Computed values

We ran PBEsol+DMFT on Mn2PbAl (P4/mmm) and found that its largest lasting moment of a d shell in the paramagnet is 3.086 μB and its largest instantaneous moment of a d shell is 3.322 μB.
When CO2 (carbon dioxide) (Pbcn) (at 1.5 GPa) is calculated with r²SCAN+D3(BJ), the calculated band gap is 7.40 eV.
We ran PBEsol+DMFT on TaMoFe4 (P-3m1) (+1.2% biaxial strain in the (0001) plane) and found that its largest lasting moment of a d shell in the paramagnet is 0.528 μB, its largest instantaneous moment of a d shell is 1.882 μB and its mass enhancement of the quasiparticles is 1.590.
We ran LDA on BeCdZnSe3 (Imm2) (-1.2% uniaxial strain along [010]) and found that its volume is 21.4 Å³ per atom.